Calculated properties

## orthorhombic LaCd3As3 [Ama2, orthorhombic], neutral Cd vacancy defect, Cd-rich
r2SCAN results
formation energy: 1.29 eV

## orthorhombic NdScO3 (neodymium scandate) [Pnma, orthorhombic], neutral O vacancy defect, O-rich
r2SCAN results
formation energy: 6.87 eV

## cooperite (platinum(II) sulfide), neutral Pt vacancy defect, Pt-rich
r2SCAN results
formation energy: 2.47 eV

## double perovskite La2MnTiO6, neutral O vacancy defect, O-rich
r²SCAN+U results
formation energy: 6.33 eV

## orthorhombic KHf2N3 [Cmcm, orthorhombic], neutral N vacancy defect, N-rich
r2SCAN results
formation energy: 3.17 eV

## tetragonal KNa2CuO2 [I4mm, tetragonal], neutral O vacancy defect, O-rich
r2SCAN results
formation energy: 4.65 eV

## rhombohedral Mn3WO6 [R-3, rhombohedral], neutral W vacancy defect, W-rich
r2SCAN results
formation energy: 4.78 eV

## rhombohedral CaSb2Te4 [R-3m, rhombohedral], neutral Sb vacancy defect, Sb-rich
r²SCAN+rVV10 results
formation energy: 1.50 eV